Relaxed structures from a DFT study of these cases:
- N on Si's site with added H near the interface of pseudomorphic Si0.75Ge0.25 on Si(001)
- N on Si's site near the interface of pseudomorphic Si0.75Ge0.25 on Si(001)

They can include metastable forms and reference structures, such as a clean host or a free molecule. Learned potentials proposed many of the starting structures, and made any amorphous part.

A periodic cell (Ge30HNSi209), relaxed in r2SCAN:
241
Lattice="12.174 0 0 0 12.174 0 0 0 32.9198" pbc="T T T"
Si 7.919 0.584 0.686
Si 11.564 1.845 0.692
Si 3.037 3.025 0.709
Si 6.684 4.277 0.688
Ge 10.347 5.468 0.716
Si 1.823 6.676 0.699
Si 5.471 7.911 0.687
Ge 9.134 9.113 0.706
Ge 0.632 10.294 0.689
Si 4.268 11.553 0.712
Si 6.111 6.105 2.045
Ge 0.016 0.012 2.079
Si 3.658 1.206 2.076
Ge 7.316 2.431 2.079
Si 10.974 3.626 2.105
Si 2.4 4.847 2.053
Si 9.756 7.296 2.13
Si 1.225 8.462 2.109
Si 4.853 9.713 2.069
Si 8.487 10.954 2.072
Si 5.472 1.786 3.449
Ge 4.244 5.509 3.411
Si 7.912 6.691 3.442
Si 6.682 10.302 3.421
Si 1.859 0.603 3.463
Si 9.17 3.016 3.474
Si 0.607 4.267 3.465
Si 11.585 7.879 3.496
Si 3.04 9.114 3.457
Ge 10.316 11.545 3.487
Ge 4.857 3.643 4.831
Si 3.611 7.308 4.848
Si 7.295 8.493 4.8
Si 10.98 9.703 4.844
Si 2.46 10.955 4.802
Si 6.108 12.124 4.772
Si 9.747 1.226 4.876
Ge 1.207 2.425 4.873
Ge 8.529 4.855 4.858
Si 0.005 6.056 4.88
Si 4.287 11.567 6.131
Si 7.9 0.589 6.152
Si 6.681 4.229 6.242
Si 1.833 6.658 6.245
Ge 5.48 7.855 6.223
Ge 9.135 9.069 6.212
Ge 0.637 10.365 6.233
Si 11.538 1.816 6.282
Si 3.047 3.044 6.258
Si 10.367 5.441 6.265
Si 3.916 1.25 7.494
Si 7.066 2.292 7.502
Si 2.414 4.834 7.644
Si 6.054 6.006 7.641
Si 9.713 7.236 7.627
Si 1.222 8.49 7.59
Ge 4.9 9.785 7.593
Ge 8.581 10.991 7.609
Si 0.121 0.062 7.656
Si 10.842 3.601 7.657
N 5.524 1.667 8.17
Si 2.046 0.684 8.962
Si 8.912 2.96 8.969
Si 0.554 4.231 8.996
Si 4.268 5.334 9.042
Si 7.877 6.658 8.976
Ge 11.556 7.91 9.003
Ge 3.03 9.127 9.004
Si 6.711 10.443 8.992
Si 10.44 11.604 9.014
H 5.371 2.119 9.09
Si 9.72 1.224 10.355
Si 1.289 2.45 10.353
Si 8.438 4.833 10.353
Si 0.016 6.062 10.381
Ge 3.67 7.223 10.403
Ge 7.297 8.55 10.372
Si 10.96 9.772 10.402
Si 2.402 10.994 10.358
Ge 6.111 0.056 10.479
Si 4.876 3.607 10.552
Ge 11.597 1.808 11.72
Ge 10.298 5.497 11.717
Si 7.972 0.665 11.82
Si 3.015 3.085 11.822
Si 6.684 4.298 11.818
Si 1.804 6.67 11.789
Si 5.493 7.884 11.791
Si 9.135 9.177 11.769
Si 0.616 10.362 11.754
Ge 4.191 11.604 11.795
Si 9.69 7.341 13.125
Si 1.24 8.536 13.108
Si 3.584 1.26 13.186
Si 7.335 2.484 13.164
Ge 10.961 3.665 13.169
Si 2.425 4.892 13.193
Si 6.101 6.105 13.2
Ge 4.885 9.716 13.194
Si 8.522 10.973 13.164
Si 0.002 12.148 13.152
Si 1.804 0.581 14.536
Ge 5.473 1.843 14.536
Si 0.626 4.278 14.545
Si 4.259 5.499 14.543
Si 7.915 6.733 14.549
Ge 11.55 7.955 14.493
Si 10.352 11.568 14.519
Si 9.111 3.086 14.557
Si 3.009 9.117 14.553
Si 6.729 10.37 14.563
Ge 9.724 1.229 15.921
Ge 1.217 2.431 15.929
Si 4.87 3.695 15.929
Si 8.518 4.906 15.916
Ge 0.001 6.096 15.938
Si 3.653 7.312 15.917
Si 7.317 8.544 15.924
Si 10.943 9.775 15.918
Si 2.42 10.949 15.909
Si 6.08 12.166 15.931
Si 7.88 0.606 17.308
Si 11.554 1.836 17.328
Si 3.071 3.062 17.302
Si 6.698 4.286 17.281
Si 10.319 5.485 17.31
Si 1.854 6.715 17.31
Si 5.481 7.932 17.273
Si 9.134 9.148 17.289
Si 0.599 10.36 17.281
Si 4.245 11.563 17.274
Si 3.657 1.221 18.645
Si 7.296 2.452 18.646
Si 6.085 6.106 18.644
Si 4.864 9.747 18.644
Si 12.171 0.003 18.66
Si 10.944 3.665 18.668
Si 2.439 4.879 18.661
Si 9.734 7.321 18.656
Si 1.216 8.539 18.651
Si 8.516 10.962 18.66
Si 1.829 0.616 20.009
Si 5.477 1.833 20.01
Si 9.12 3.049 20.018
Si 0.606 4.272 20.014
Si 4.265 5.49 20.014
Si 7.907 6.711 20.013
Si 11.565 7.921 20.011
Si 3.042 9.142 20.012
Si 6.688 10.351 20.012
Si 10.344 11.569 20.017
Si 6.087 0.007 21.37
Si 9.735 1.222 21.375
Si 1.216 2.441 21.369
Si 4.868 3.659 21.371
Si 8.515 4.879 21.371
Si -0.001 6.096 21.374
Si 3.65 7.314 21.372
Si 7.297 8.529 21.377
Si 10.954 9.743 21.375
Si 2.437 10.966 21.373
Si 7.912 0.609 22.733
Si 11.564 1.831 22.73
Si 3.041 3.05 22.729
Si 6.694 4.264 22.733
Si 10.345 5.482 22.729
Si 1.825 6.702 22.732
Si 5.473 7.918 22.735
Si 9.127 9.133 22.734
Si 0.608 10.353 22.73
Si 4.262 11.572 22.732
Si 12.172 0.004 24.091
Si 3.65 1.223 24.09
Si 7.303 2.436 24.091
Si 10.955 3.656 24.09
Si 2.433 4.873 24.09
Si 6.084 6.089 24.092
Si 9.737 7.305 24.091
Si 1.216 8.527 24.092
Si 4.868 9.745 24.092
Si 8.52 10.958 24.095
Si 1.825 0.612 25.449
Si 5.477 1.826 25.449
Si 9.13 3.042 25.45
Si 0.607 4.263 25.45
Si 4.259 5.477 25.45
Si 7.913 6.693 25.451
Si 11.563 7.914 25.45
Si 3.042 9.134 25.45
Si 6.694 10.347 25.453
Si 10.347 11.567 25.453
Si 6.084 -0.001 26.811
Si 9.739 1.218 26.814
Si 1.216 2.436 26.811
Si 4.868 3.65 26.809
Si 8.518 4.864 26.81
Si 12.172 6.086 26.811
Si 3.651 7.304 26.806
Si 7.305 8.519 26.809
Si 10.956 9.739 26.811
Si 2.435 10.96 26.809
Si 7.91 0.607 28.171
Si 11.567 1.825 28.173
Si 3.044 3.039 28.169
Si 6.692 4.253 28.171
Si 10.345 5.47 28.168
Si 1.828 6.693 28.166
Si 5.479 7.906 28.164
Si 9.13 9.13 28.169
Si 0.611 10.346 28.167
Si 4.259 11.563 28.172
Si 3.652 1.216 29.535
Si 7.298 2.428 29.535
Si 10.955 3.648 29.537
Si 2.435 4.866 29.526
Si 6.079 6.078 29.527
Si 9.733 7.296 29.522
Si 1.223 8.52 29.524
Si 4.874 9.73 29.522
Si 8.522 10.956 29.531
Si 0.005 12.171 29.528
Si 1.828 0.601 30.895
Si 5.475 1.819 30.903
Si 9.126 3.034 30.893
Si 0.615 4.257 30.889
Si 4.255 5.469 30.894
Si 7.905 6.688 30.88
Si 11.566 7.9 30.87
Si 3.055 9.117 30.885
Si 6.694 10.344 30.886
Si 10.353 11.565 30.886
Si 8.498 4.861 32.239
Si 0.015 6.09 32.239
Si 7.282 8.507 32.235
Si 10.96 9.723 32.215
Si 2.474 10.949 32.238
Si 9.744 1.21 32.258
Si 1.219 2.43 32.254
Si 4.858 3.646 32.264
Si 3.647 7.292 32.258
Si 6.087 12.162 32.259

A periodic cell (Ge30HNSi209, charge -1, net moment 1 μB), relaxed in r2SCAN:
241
Lattice="12.174 0 0 0 12.174 0 0 0 32.9198" pbc="T T T"
Si 7.918 0.589 0.69
Si 11.563 1.847 0.696
Si 3.036 3.028 0.713
Si 6.683 4.28 0.692
Ge 10.343 5.473 0.717
Si 1.821 6.678 0.701
Si 5.47 7.915 0.688
Ge 9.134 9.12 0.706
Ge 0.632 10.296 0.693
Si 4.267 11.556 0.717
Si 6.11 6.111 2.047
Ge 0.016 0.014 2.084
Si 3.657 1.209 2.081
Ge 7.314 2.435 2.084
Si 10.968 3.631 2.105
Si 2.399 4.852 2.056
Si 9.757 7.305 2.13
Si 1.225 8.464 2.113
Si 4.853 9.715 2.073
Si 8.486 10.958 2.076
Ge 4.243 5.516 3.414
Si 7.913 6.703 3.44
Si 6.681 10.306 3.425
Si 1.858 0.607 3.469
Si 5.47 1.791 3.456
Si 9.169 3.021 3.48
Si 0.598 4.276 3.461
Si 11.583 7.884 3.501
Si 3.039 9.117 3.461
Ge 10.316 11.548 3.492
Ge 4.856 3.651 4.836
Si 7.295 8.499 4.807
Si 2.461 10.957 4.807
Si 6.107 12.127 4.777
Si 9.744 1.227 4.883
Ge 1.193 2.436 4.867
Ge 8.532 4.871 4.852
Si 0.005 6.062 4.885
Si 3.614 7.314 4.856
Si 10.979 9.706 4.853
Si 4.288 11.566 6.137
Si 7.901 0.584 6.16
Si 3.027 3.062 6.247
Si 6.688 4.251 6.234
Ge 5.481 7.867 6.236
Ge 9.134 9.074 6.223
Ge 0.636 10.371 6.24
Si 11.536 1.818 6.289
Si 10.367 5.443 6.271
Si 1.832 6.666 6.252
Si 3.907 1.272 7.463
Si 7.059 2.307 7.474
Si 9.711 7.235 7.635
Si 1.226 8.499 7.598
Ge 4.916 9.799 7.614
Ge 8.57 10.987 7.63
Si 0.127 0.068 7.667
Si 10.833 3.599 7.667
Si 2.415 4.845 7.652
Si 6.048 6.012 7.65
N 5.491 1.758 8.07
Si 2.059 0.699 8.964
H 5.34 2.206 9.007
Si 8.898 2.943 8.973
Si 0.552 4.232 9
Si 7.88 6.641 8.987
Ge 11.557 7.912 9.007
Ge 3.03 9.153 9.013
Si 6.716 10.443 9.042
Si 10.441 11.605 9.019
Si 4.26 5.356 9.061
Ge 6.107 0.135 10.425
Si 9.706 1.211 10.37
Si 1.295 2.457 10.361
Si 8.431 4.813 10.358
Si 0.015 6.063 10.386
Ge 3.668 7.247 10.399
Ge 7.303 8.533 10.369
Si 10.965 9.772 10.408
Si 2.422 11.017 10.373
Si 4.879 3.587 10.506
Ge 11.597 1.802 11.716
Ge 10.294 5.489 11.716
Si 7.958 0.621 11.825
Si 3.035 3.094 11.813
Si 6.661 4.283 11.81
Si 1.808 6.671 11.79
Si 5.497 7.879 11.797
Si 9.137 9.17 11.773
Si 0.628 10.365 11.753
Ge 4.244 11.594 11.791
Si 7.333 2.465 13.146
Si 9.691 7.334 13.126
Si 1.244 8.535 13.11
Si 3.596 1.252 13.165
Ge 10.961 3.657 13.169
Si 2.423 4.884 13.188
Si 6.107 6.091 13.193
Ge 4.878 9.711 13.196
Si 8.539 10.967 13.175
Si 0.005 12.145 13.155
Si 1.817 0.578 14.525
Ge 5.476 1.836 14.528
Si 9.103 3.078 14.546
Si 0.626 4.275 14.544
Si 4.261 5.492 14.539
Si 7.914 6.727 14.549
Ge 11.553 7.95 14.494
Si 10.363 11.553 14.528
Si 3.015 9.103 14.558
Si 6.732 10.359 14.56
Ge 9.724 1.224 15.914
Ge 1.221 2.424 15.922
Si 4.871 3.687 15.924
Si 8.518 4.898 15.912
Ge 0.001 6.088 15.94
Si 3.652 7.299 15.921
Si 7.32 8.539 15.925
Si 10.953 9.768 15.927
Si 2.424 10.943 15.904
Si 6.083 12.159 15.925
Si 7.881 0.599 17.304
Si 11.556 1.83 17.322
Si 3.072 3.056 17.299
Si 6.698 4.28 17.277
Si 10.318 5.479 17.309
Si 1.855 6.703 17.313
Si 5.482 7.923 17.272
Si 9.136 9.142 17.29
Si 0.609 10.353 17.284
Si 4.249 11.556 17.27
Si 3.659 1.214 18.642
Si 7.297 2.445 18.643
Si 6.086 6.099 18.644
Si 4.865 9.74 18.642
Si 10.946 3.658 18.665
Si 2.439 4.868 18.663
Si 9.734 7.315 18.657
Si 1.222 8.53 18.654
Si 8.518 10.958 18.659
Si 12.173 12.172 18.657
Si 1.83 0.611 20.007
Si 5.478 1.827 20.008
Si 9.12 3.043 20.015
Si 0.606 4.264 20.015
Si 4.266 5.482 20.013
Si 7.907 6.705 20.013
Si 11.567 7.915 20.01
Si 3.046 9.135 20.013
Si 6.689 10.346 20.01
Si 10.346 11.565 20.016
Si 6.088 0.001 21.369
Si 9.736 1.217 21.374
Si 1.216 2.434 21.369
Si 4.869 3.652 21.37
Si 8.516 4.873 21.37
Si 0 6.09 21.373
Si 3.652 7.307 21.373
Si 7.297 8.524 21.377
Si 10.954 9.738 21.373
Si 2.437 10.961 21.372
Si 7.912 0.605 22.733
Si 11.564 1.826 22.73
Si 3.042 3.045 22.729
Si 6.694 4.259 22.732
Si 10.345 5.478 22.729
Si 1.826 6.697 22.732
Si 5.475 7.913 22.736
Si 9.128 9.129 22.733
Si 0.608 10.349 22.73
Si 4.262 11.568 22.731
Si 12.171 0 24.091
Si 3.65 1.219 24.09
Si 7.303 2.431 24.091
Si 10.955 3.652 24.09
Si 2.433 4.869 24.09
Si 6.085 6.084 24.093
Si 9.737 7.301 24.091
Si 1.216 8.523 24.091
Si 4.867 9.741 24.092
Si 8.52 10.954 24.094
Si 1.824 0.609 25.449
Si 5.477 1.823 25.45
Si 9.13 3.039 25.45
Si 0.607 4.26 25.45
Si 4.259 5.474 25.45
Si 7.913 6.69 25.452
Si 11.563 7.911 25.451
Si 3.042 9.131 25.451
Si 6.694 10.345 25.453
Si 10.347 11.564 25.453
Si 9.738 1.216 26.815
Si 1.216 2.434 26.811
Si 4.868 3.647 26.81
Si 8.518 4.862 26.811
Si 12.172 6.084 26.811
Si 3.651 7.302 26.806
Si 7.305 8.517 26.81
Si 10.956 9.737 26.811
Si 2.434 10.957 26.81
Si 6.084 12.171 26.812
Si 7.909 0.606 28.172
Si 11.566 1.825 28.174
Si 3.044 3.038 28.171
Si 6.691 4.252 28.172
Si 10.345 5.469 28.169
Si 1.828 6.692 28.167
Si 5.478 7.905 28.165
Si 9.129 9.129 28.171
Si 0.61 10.345 28.168
Si 4.258 11.563 28.174
Si 3.652 1.215 29.538
Si 7.298 2.427 29.537
Si 10.955 3.648 29.538
Si 2.434 4.866 29.527
Si 6.077 6.078 29.528
Si 9.733 7.296 29.523
Si 1.222 8.519 29.526
Si 4.874 9.73 29.523
Si 8.522 10.957 29.532
Si 0.005 12.171 29.53
Si 1.827 0.602 30.897
Si 5.474 1.821 30.906
Si 9.125 3.035 30.896
Si 0.614 4.257 30.892
Si 4.254 5.47 30.896
Si 7.903 6.69 30.881
Si 11.565 7.901 30.871
Si 3.054 9.119 30.886
Si 6.693 10.346 30.888
Si 10.353 11.568 30.887
Si 8.495 4.864 32.24
Si 0.013 6.091 32.24
Si 7.281 8.51 32.237
Si 10.96 9.726 32.216
Si 2.473 10.95 32.241
Si 9.743 1.212 32.261
Si 1.219 2.431 32.257
Si 4.857 3.648 32.268
Si 3.646 7.294 32.259
Si 6.087 12.164 32.263

A periodic cell (Ge30HNSi209, charge +1, net moment 1 μB), relaxed in r2SCAN:
241
Lattice="12.174 0 0 0 12.174 0 0 0 32.9198" pbc="T T T"
Si 7.888 0.593 0.702
Si 11.522 1.85 0.701
Si 3.014 3.026 0.722
Si 6.654 4.278 0.702
Ge 10.304 5.466 0.719
Si 1.804 6.66 0.705
Si 5.452 7.917 0.727
Ge 0.583 10.306 0.712
Si 4.244 11.558 0.728
Ge 9.092 9.114 0.75
Ge 12.109 0.027 2.111
Si 3.625 1.209 2.094
Ge 7.271 2.436 2.101
Si 10.91 3.629 2.114
Si 2.383 4.842 2.08
Si 6.079 6.095 2.08
Si 1.184 8.451 2.092
Si 4.83 9.735 2.104
Si 8.437 10.974 2.108
Si 9.705 7.273 2.16
Si 0.55 4.277 3.444
Si 2.995 9.088 3.435
Si 1.81 0.596 3.452
Si 5.437 1.785 3.484
Si 9.114 3.019 3.509
Ge 4.235 5.476 3.469
Si 7.87 6.659 3.5
Si 11.551 7.878 3.486
Si 6.646 10.354 3.488
Ge 10.233 11.586 3.56
Ge 1.12 2.428 4.828
Si 7.27 8.509 4.805
Si 10.933 9.699 4.834
Si 2.382 10.915 4.758
Si 6.045 0.002 4.879
Ge 4.841 3.604 4.919
Si 12.153 6.067 4.873
Si 3.589 7.312 4.854
Si 9.595 1.268 4.986
Ge 8.466 4.81 4.952
Si 4.162 11.534 6.106
Si 2.936 3.031 6.222
Si 1.817 6.655 6.243
Ge 5.463 7.89 6.218
Ge 9.111 9.073 6.212
Ge 0.585 10.34 6.221
Si 11.481 1.82 6.275
Si 10.36 5.457 6.274
Si 7.746 0.701 6.387
Si 6.639 4.158 6.42
Si 3.434 1.116 7.431
Si 12.107 0.004 7.625
Si 2.45 4.84 7.63
Si 6.08 6.073 7.635
Si 9.716 7.259 7.634
Si 1.208 8.484 7.586
Ge 4.852 9.808 7.591
Ge 8.52 10.981 7.611
Si 10.97 3.657 7.652
Si 7.161 2.424 8.014
H 4.626 1.442 8.233
Si 1.764 0.572 8.954
Si 9.168 3.079 9.049
Si 0.641 4.25 9.01
Si 4.345 5.289 8.984
Si 7.895 6.714 8.993
Ge 11.563 7.914 9.009
Ge 3.03 9.077 9.001
Si 6.662 10.511 8.976
Si 10.345 11.581 9.032
N 6.107 2.125 9.446
Ge 6.205 0.34 10.318
Si 1.324 2.429 10.337
Si 5.184 3.425 10.277
Si 2.411 10.966 10.344
Si 9.8 1.253 10.392
Si 8.534 4.917 10.387
Si 0.066 6.079 10.383
Ge 3.72 7.171 10.392
Ge 7.297 8.624 10.367
Si 10.976 9.777 10.409
Si 3.215 2.995 11.638
Ge 4.276 11.692 11.662
Si 8.033 0.687 11.821
Ge 11.675 1.808 11.753
Si 6.763 4.298 11.786
Ge 10.38 5.54 11.753
Si 1.86 6.66 11.78
Si 5.525 7.895 11.776
Si 9.158 9.189 11.772
Si 0.649 10.346 11.761
Si 3.645 1.257 13.146
Si 2.55 4.822 13.062
Si 9.73 7.369 13.139
Si 1.283 8.525 13.106
Ge 4.924 9.785 13.101
Si 7.385 2.498 13.159
Ge 11.007 3.672 13.171
Si 6.135 6.104 13.161
Si 8.563 10.994 13.156
Si 0.056 12.138 13.164
Si 1.868 0.584 14.518
Ge 5.52 1.847 14.518
Si 0.736 4.25 14.472
Si 4.303 5.49 14.504
Si 7.95 6.723 14.529
Ge 11.599 7.963 14.499
Si 3.07 9.152 14.503
Si 6.757 10.378 14.529
Si 10.395 11.572 14.516
Si 9.159 3.093 14.56
Ge 9.759 1.231 15.917
Ge 1.265 2.43 15.909
Si 4.905 3.698 15.909
Si 8.553 4.911 15.91
Ge 0.073 6.071 15.885
Si 3.694 7.324 15.864
Si 7.339 8.546 15.891
Si 10.98 9.784 15.917
Si 2.467 10.954 15.893
Si 6.114 12.168 15.914
Si 5.511 7.929 17.247
Si 7.911 0.605 17.297
Si 11.597 1.841 17.312
Si 3.112 3.067 17.29
Si 6.732 4.287 17.27
Si 10.381 5.479 17.275
Si 1.902 6.726 17.276
Si 9.159 9.146 17.266
Si 0.641 10.371 17.268
Si 4.285 11.567 17.265
Si 0.028 0.009 18.65
Si 3.686 1.224 18.636
Si 7.32 2.452 18.637
Si 2.47 4.89 18.64
Si 6.109 6.109 18.629
Si 9.77 7.317 18.626
Si 1.245 8.54 18.63
Si 4.89 9.744 18.628
Si 8.539 10.958 18.647
Si 10.975 3.667 18.653
Si 1.856 0.622 20.002
Si 5.502 1.835 20.005
Si 9.146 3.051 20.005
Si 0.637 4.28 19.999
Si 4.292 5.493 20.004
Si 7.94 6.708 19.99
Si 11.592 7.925 19.993
Si 3.067 9.143 19.998
Si 6.711 10.349 20.002
Si 10.368 11.571 20.003
Si 6.102 0.005 21.363
Si 9.751 1.223 21.364
Si 1.233 2.448 21.36
Si 4.883 3.662 21.365
Si 8.531 4.88 21.36
Si 0.014 6.1 21.362
Si 3.664 7.316 21.363
Si 7.317 8.525 21.363
Si 10.97 9.745 21.362
Si 2.452 10.967 21.363
Si 7.926 0.611 22.727
Si 11.579 1.835 22.722
Si 3.055 3.054 22.726
Si 6.708 4.268 22.727
Si 10.359 5.486 22.722
Si 1.838 6.705 22.726
Si 5.491 7.918 22.726
Si 9.143 9.135 22.724
Si 0.622 10.356 22.723
Si 4.275 11.573 22.727
Si 0.003 0.007 24.086
Si 3.654 1.224 24.087
Si 7.308 2.437 24.087
Si 10.959 3.658 24.086
Si 2.435 4.877 24.088
Si 6.088 6.091 24.089
Si 9.741 7.308 24.087
Si 1.219 8.53 24.088
Si 4.873 9.744 24.087
Si 8.525 10.959 24.089
Si 1.827 0.614 25.45
Si 5.479 1.829 25.448
Si 9.133 3.044 25.448
Si 7.915 6.697 25.45
Si 3.045 9.136 25.449
Si 10.351 11.568 25.45
Si 0.609 4.265 25.451
Si 4.261 5.482 25.45
Si 11.566 7.917 25.45
Si 6.697 10.35 25.451
Si 6.076 0.001 26.812
Si 9.731 1.218 26.814
Si 1.208 2.438 26.814
Si 4.86 3.653 26.81
Si 8.512 4.867 26.811
Si 12.165 6.09 26.814
Si 3.642 7.308 26.81
Si 7.297 8.522 26.812
Si 10.95 9.741 26.814
Si 2.427 10.961 26.812
Si 7.9 0.607 28.173
Si 11.556 1.824 28.177
Si 3.036 3.045 28.175
Si 6.683 4.259 28.173
Si 10.337 5.473 28.173
Si 1.818 6.698 28.175
Si 5.468 7.913 28.17
Si 9.122 9.131 28.175
Si 0.603 10.348 28.175
Si 4.25 11.567 28.178
Si 3.632 1.22 29.543
Si 7.278 2.43 29.536
Si 10.936 3.648 29.54
Si 2.419 4.871 29.536
Si 6.061 6.085 29.532
Si 9.716 7.298 29.532
Si 1.203 8.523 29.541
Si 4.852 9.736 29.536
Si 8.501 10.956 29.538
Si 12.158 12.17 29.541
Si 1.807 0.606 30.907
Si 5.456 1.824 30.909
Si 9.103 3.035 30.895
Si 0.594 4.253 30.895
Si 4.24 5.478 30.905
Si 7.883 6.695 30.89
Si 11.545 7.9 30.89
Si 3.033 9.124 30.906
Si 6.675 10.345 30.901
Si 10.328 11.562 30.899
Si 8.461 4.861 32.242
Si 10.916 9.72 32.241
Si 9.708 1.214 32.264
Si 1.189 2.433 32.27
Si 4.831 3.651 32.273
Si 12.161 6.08 32.252
Si 3.629 7.3 32.28
Si 7.253 8.51 32.259
Si 2.436 10.959 32.263
Si 6.059 12.168 32.27
